Simulation summary

With HSE06 ΔSCF on r2SCAN+rVV10 geometries, we obtain for a Hf atom (bonded to 4 I, and to 2 O of the surface) of intact adsorbed HfI4 on clean m-HfO2(-111) (surface coverage 0.76 nm⁻²) (remark: not checked against measurements; less sure for a transition metal in a compound) a Hf 4f7/2 chemical shift referenced to the hafnium atom bonded to 4 I in the free HfI4 molecule of -1.42 eV.